First-principles data

TiTa2O6 [P4_2/mnm, #136] by r2SCAN+U => mean Ti spin moment together with the spin it induces in its surroundings 2 μB
FeGa2Cl8 [C2/c, #15] by r2SCAN+U+rVV10 => mean Fe spin moment together with the spin it induces in its surroundings 4 μB